Formula  Space group  Method  Result
Ra3Ga3N5  C2/c, No. 15  r2SCAN meta-GGA  r2SCAN BTE mean free path Λ50 at 50% thermal conductivity accumulation at 300 K 8.6 nm; four-phonon contribution to the total scattering rate of heat-carrying phonons at 300 K (BTE, r2SCAN) 7.9 %
olivine-type NaGdGeO4  -  r2SCAN meta-GGA  r2SCAN BTE mean free path Λ50 at 50% thermal conductivity accumulation at 300 K 31.1 nm; four-phonon contribution to the total scattering rate of heat-carrying phonons at 300 K (BTE, r2SCAN) 5.1 %
Li2HfP2  P-3m1  r²SCAN+rVV10  r2SCAN BTE mean free path Λ50 at 50% thermal conductivity accumulation at 300 K 53.1 nm; four-phonon contribution to the total scattering rate of heat-carrying phonons at 300 K (BTE, r2SCAN) 4.5 %
MnIrO4  I41md, No. 109  r2SCAN meta-GGA  r2SCAN BTE mean free path Λ50 at 50% thermal conductivity accumulation at 300 K 161.8 nm; four-phonon contribution to the total scattering rate of heat-carrying phonons at 300 K (BTE, r2SCAN) 1.9 %
NiSeO4  Cmcm  r2SCAN meta-GGA  r2SCAN BTE mean free path Λ50 at 50% thermal conductivity accumulation at 300 K 39.3 nm; four-phonon contribution to the total scattering rate of heat-carrying phonons at 300 K (BTE, r2SCAN) 3.9 %
ordered SiTe0.875Se0.125  R3m, No. 160  r²SCAN+rVV10  r2SCAN BTE mean free path Λ50 at 50% thermal conductivity accumulation at 300 K 32.4 nm; four-phonon contribution to the total scattering rate of heat-carrying phonons at 300 K (BTE, r2SCAN) 6.7 %
Tm6MnSn2S14  P3, No. 143  r2SCAN meta-GGA  r2SCAN BTE mean free path Λ50 at 50% thermal conductivity accumulation at 300 K 18.7 nm; four-phonon contribution to the total scattering rate of heat-carrying phonons at 300 K (BTE, r2SCAN) 11.9 %
MnSbSe2Cl  C2/m, No. 12  r2SCAN meta-GGA  r2SCAN BTE mean free path Λ50 at 50% thermal conductivity accumulation at 300 K 9.2 nm; four-phonon contribution to the total scattering rate of heat-carrying phonons at 300 K (BTE, r2SCAN) 9.2 %
Ba2PrOsO6  C2/m, No. 12  r2SCAN meta-GGA  r2SCAN BTE mean free path Λ50 at 50% thermal conductivity accumulation at 300 K 3.0 nm; four-phonon contribution to the total scattering rate of heat-carrying phonons at 300 K (BTE, r2SCAN) 19.5 %
Ag4W5O17  P-1, No. 2  r2SCAN meta-GGA  r2SCAN BTE mean free path Λ50 at 50% thermal conductivity accumulation at 300 K 7.7 nm; four-phonon contribution to the total scattering rate of heat-carrying phonons at 300 K (BTE, r2SCAN) 14.8 %
Ga2BiSb  I-42d, No. 122  r²SCAN+rVV10  r2SCAN BTE mean free path Λ50 at 50% thermal conductivity accumulation at 300 K 307.4 nm; four-phonon contribution to the total scattering rate of heat-carrying phonons at 300 K (BTE, r2SCAN) 25.9 %
ordered Ga0.75Al0.25Bi  P-43m, No. 215  r2SCAN meta-GGA  r2SCAN BTE mean free path Λ50 at 50% thermal conductivity accumulation at 300 K 696.0 nm; four-phonon contribution to the total scattering rate of heat-carrying phonons at 300 K (BTE, r2SCAN) 36.6 %
In8Sb7As  F-43m  r2SCAN meta-GGA  r2SCAN BTE mean free path Λ50 at 50% thermal conductivity accumulation at 300 K 279.5 nm; four-phonon contribution to the total scattering rate of heat-carrying phonons at 300 K (BTE, r2SCAN) 17.0 %
AgIn3Sb2Te2  P-4m2  r²SCAN+rVV10  r2SCAN BTE mean free path Λ50 at 50% thermal conductivity accumulation at 300 K 42.6 nm; four-phonon contribution to the total scattering rate of heat-carrying phonons at 300 K (BTE, r2SCAN) 28.5 %
La2SiP  Cmcm, No. 63  r2SCAN meta-GGA  r2SCAN BTE mean free path Λ50 at 50% thermal conductivity accumulation at 300 K 65.0 nm; four-phonon contribution to the total scattering rate of heat-carrying phonons at 300 K (BTE, r2SCAN) 7.1 %
ordered InSb0.25As0.75  P-43m, No. 215  r²SCAN+rVV10  r2SCAN BTE mean free path Λ50 at 50% thermal conductivity accumulation at 300 K 252.0 nm; four-phonon contribution to the total scattering rate of heat-carrying phonons at 300 K (BTE, r2SCAN) 20.9 %
Ag2FeSnS4  I-4  r2SCAN meta-GGA  r2SCAN BTE mean free path Λ50 at 50% thermal conductivity accumulation at 300 K 27.4 nm; four-phonon contribution to the total scattering rate of heat-carrying phonons at 300 K (BTE, r2SCAN) 30.7 %
trimanganese tellurate  R-3, No. 148  r2SCAN meta-GGA  r2SCAN BTE mean free path Λ50 at 50% thermal conductivity accumulation at 300 K 25.0 nm; four-phonon contribution to the total scattering rate of heat-carrying phonons at 300 K (BTE, r2SCAN) 10.1 %
lead diselenide  Fd-3m, No. 227  r2SCAN meta-GGA  r2SCAN BTE mean free path Λ50 at 50% thermal conductivity accumulation at 300 K 14.1 nm; four-phonon contribution to the total scattering rate of heat-carrying phonons at 300 K (BTE, r2SCAN) 11.4 %
GeAsTe3  P21/m, No. 11  r²SCAN+rVV10  r2SCAN BTE mean free path Λ50 at 50% thermal conductivity accumulation at 300 K 7.2 nm; four-phonon contribution to the total scattering rate of heat-carrying phonons at 300 K (BTE, r2SCAN) 11.3 %
Ca3Ta2O8  I41/a, No. 88  r2SCAN meta-GGA  r2SCAN BTE mean free path Λ50 at 50% thermal conductivity accumulation at 300 K 18.5 nm; four-phonon contribution to the total scattering rate of heat-carrying phonons at 300 K (BTE, r2SCAN) 6.4 %
Bi2SbTe3  P-3m1, No. 164  r²SCAN+rVV10  r2SCAN BTE mean free path Λ50 at 50% thermal conductivity accumulation at 300 K 15.6 nm; four-phonon contribution to the total scattering rate of heat-carrying phonons at 300 K (BTE, r2SCAN) 12.8 %
CrSI  Pmmn  r²SCAN+rVV10  r2SCAN BTE mean free path Λ50 at 50% thermal conductivity accumulation at 300 K 43.8 nm; four-phonon contribution to the total scattering rate of heat-carrying phonons at 300 K (BTE, r2SCAN) 11.8 %
ordered CdSnSb1.5P0.5  C2, No. 5  r²SCAN+rVV10  r2SCAN BTE mean free path Λ50 at 50% thermal conductivity accumulation at 300 K 160.5 nm; four-phonon contribution to the total scattering rate of heat-carrying phonons at 300 K (BTE, r2SCAN) 15.8 %
GdGaCl  P-3m1  r²SCAN+rVV10  r2SCAN BTE mean free path Λ50 at 50% thermal conductivity accumulation at 300 K 68.7 nm; four-phonon contribution to the total scattering rate of heat-carrying phonons at 300 K (BTE, r2SCAN) 6.0 %
In2SnTe  I-42d, No. 122  r2SCAN meta-GGA  r2SCAN BTE mean free path Λ50 at 50% thermal conductivity accumulation at 300 K 91.0 nm; four-phonon contribution to the total scattering rate of heat-carrying phonons at 300 K (BTE, r2SCAN) 19.3 %
LiBa2AlGe2  Ibam, No. 72  r²SCAN+rVV10  r2SCAN BTE mean free path Λ50 at 50% thermal conductivity accumulation at 300 K 33.3 nm; four-phonon contribution to the total scattering rate of heat-carrying phonons at 300 K (BTE, r2SCAN) 5.0 %
Y3RuO7  C2221, No. 20  r2SCAN meta-GGA  r2SCAN BTE mean free path Λ50 at 50% thermal conductivity accumulation at 300 K 17.3 nm; four-phonon contribution to the total scattering rate of heat-carrying phonons at 300 K (BTE, r2SCAN) 20.4 %
Gd5Ru2O12  C2/m, No. 12  r2SCAN meta-GGA  r2SCAN BTE mean free path Λ50 at 50% thermal conductivity accumulation at 300 K 74.5 nm; four-phonon contribution to the total scattering rate of heat-carrying phonons at 300 K (BTE, r2SCAN) 3.0 %
Y5GaTe5  C2/m, No. 12  r2SCAN meta-GGA  r2SCAN BTE mean free path Λ50 at 50% thermal conductivity accumulation at 300 K 22.6 nm; four-phonon contribution to the total scattering rate of heat-carrying phonons at 300 K (BTE, r2SCAN) 11.3 %
Ba4In6O13  Iba2, No. 45  r2SCAN meta-GGA  r2SCAN BTE mean free path Λ50 at 50% thermal conductivity accumulation at 300 K 19.9 nm; κL (avg., isotopically pure, 300 K, r2SCAN-BTE) 1.63 W/m-K; four-phonon contribution to the total scattering rate of heat-carrying phonons at 300 K (BTE, r2SCAN) 11.7 %
olivine-type CaYGaO4  Pnma  r2SCAN meta-GGA  r2SCAN BTE mean free path Λ50 at 50% thermal conductivity accumulation at 300 K 73.2 nm; κL (avg., isotopically pure, 300 K, r2SCAN-BTE) 9.88 W/m-K; four-phonon contribution to the total scattering rate of heat-carrying phonons at 300 K (BTE, r2SCAN) 3.0 %